Simulation summary

MgZrPdAg (space group No. 216) by DFT-LDA -> calculated band gap 0.00 eV
Mg2SiO4 (space group No. 164), platinum dopant on a magnesium site (Pt_Mg) (site 2 of 2), 12.5% Pt by MS-B86bl -> calculated highest occupied to lowest unoccupied eigenvalue gap 1.018 eV
SnGe7 (space group No. 146), neutral vacant germanium site (Va_Ge) (site 3 of 3), 32-atom cell, Ge-rich by r²SCAN -> ΔE_f 0.79 eV
B5SbAs4 (space group R3m), neutral As vacancy (site 2 of 4), 30-atom cell by GGA-PBEsol -> average outward breathing displacement of the defect's nearest neighbours 0.147 angstrom, greatest distance moved by any host atom 0.184 angstrom
1T-TiS2, vanadium dopant on a titanium site, 1 in 9 by r2SCAN+D3(BJ)-ATM -> energy of substitution 1.70 eV
ScIn3GaN5 (11-20) surface (space group No. 160), 6.9 Å film by AM05 (remark: doubtful: it includes the strain energy of another functional's geometry) -> surface energy per unit area 1.42 J/m2
TlSe-type KInS2 by GGA-PBEsol -> calculated largest energy gap near the Fermi level 2.151 eV, calculated highest occupied to lowest unoccupied eigenvalue gap 2.151 eV
K2MoCl4Br2 (space group No. 12) by HSE -> mean interatomic distance between potassium and its 12 nearest neighbouring atoms 3.649 angstrom
α-Co2Si, lithium dopant on a silicon site (Li_Si), 1 in 8 by HSE -> density of states N(E) averaged over approximately E_F ± 0.4 eV 0.156 states/eV per atom, spin polarisation near the Fermi level 37.11 %, total magnetic moment per cell 23 μB, highest spin moment of any atom 2.158 μB
SrCa2Pd2 (space group No. 127) by r²SCAN (remark: doubtful) -> density of states N(E) averaged over approximately E_F ± 0.2 eV 0.292 states/eV per atom
MgScS2 (11-20) surface (space group No. 166), 3.6 Å film by r²SCAN -> surface energy per unit area 0.94 J/m2
InAl2GaP2Sb2 (space group No. 1) by GGA-PBEsol (remark: doubtful) -> electron effective mass m* 0.18 m₀
Sc4TiAs5, film, in (100) orientation,, about 8 Å thick ({310} on the underlying cubic axes), with Hf for the outermost Sc by HSE -> density of states N(E) averaged over approximately E_F ± 0.2 eV 0.411 states/eV per atom
Mg3N2 (space group Ia-3), Ni substituting for Mg, 1 in 24 by PET-OMat-S (machine-learned potential) -> energy of substitution 2.92 eV
ScHfCu (space group No. 107), neutral hafnium self-interstitial (Hf_i), 27-atom cell by r²SCAN -> greatest distance moved by any host atom 3.277 angstrom
Ir3Co4Ag (space group No. 10), iron dopant on a cobalt site (Fe_Co) (site 1 of 3), 1 in 16 by GGA-PBEsol -> density of states N(E) averaged over approximately E_F ± 0.4 eV 1.222 states/eV per atom, spin polarisation near the Fermi level -29.49 %, total magnetic moment per cell 31.84 μB, highest spin moment of any atom 2.851 μB